First-principles data

* GeI₄ in P4̄3m, No. 215: r²SCAN+D3(BJ) calculated smallest direct gap 1.314 eV
* Cd₂SSe in P3m1, No. 156: PBE calculated smallest direct gap 0.645 eV
* HfSiO4 in Ima2, +1% uniaxial strain along [100], other dimensions held: HSE06@PBE calculated smallest direct gap 6.153 eV
* TaNbO₅ in Cm, No. 8: PBEsol0 calculated smallest direct gap 5.099 eV
* HfTiO₄ in Pmc2₁, No. 26, +1.5% biaxial strain in the (100) plane, other dimensions held: HSE06 calculated smallest direct gap 4.477 eV
* HfSnS₄ in P3̄m1, No. 164, +1% uniaxial strain along [11-20]: GW (G0W0@LDA) calculated smallest direct gap 2.518 eV
* α-GeTe in R3m: HSE03 calculated smallest direct gap 0.693 eV
* WSeTe, nanosheet: HSE06 calculated smallest direct gap 2.003 eV